tetragonal V-Pd-Zn compound VPd$_2$Zn in P4/mmm, neutral Pd$_\text{Zn}$ defect, 32-atom cell by HSE12 => density of states within about 0.4 eV of the Fermi level 0.383 states/eV per atom
trigonal Si$_{11}$C in P3m1, As$_\text{Si}$ defect (site 4 of 11), 2.27% As by LDA => density of states within about 0.4 eV of the Fermi level 0.117 states/eV per atom
TaNb3W2C3 in P3m1, neutral Nb vacancy (site 3 of 3), 36-atom cell by HSEsol => density of states within about 0.4 eV of the Fermi level 0.359 states/eV per atom
trigonal Hf$_2$TaS$_2$Se$_4$ in P3m1, neutral V$_\text{Se}$ defect (site 4 of 4), 36-atom cell by vdW-DF => density of states within about 0.4 eV of the Fermi level 0.224 states/eV per atom
triclinic Ti$_2$Mo$_8$Ge$_3$Si$_3$ in P1, neutral V$_\text{Ti}$ defect, 32-atom cell by TM => density of states within about 0.4 eV of the Fermi level 0.581 states/eV per atom
trigonal molybdenum manganese indium carbide (MoMnInC) in P-3m1, vanadium on the Mn site, 1 in 8 by r2SCAN+rVV10 => density of states within about 0.4 eV of the Fermi level 0.431 states/eV per atom, spin polarisation near the Fermi level -8.24 %, net spin moment of the cell 20.68 μB, largest spin moment on one atom 2.993 μB
tetragonal Y-Ru-Ni compound Y$_2$RuNi in P4/mmm by N12 => density of states within about 0.4 eV of the Fermi level 0.478 states/eV per atom
6R-TaSe2 in R3m, Ba substituting for Ta (site 2 of 2), 1 in 8 by rVV10 => density of states within about 0.4 eV of the Fermi level 0.541 states/eV per atom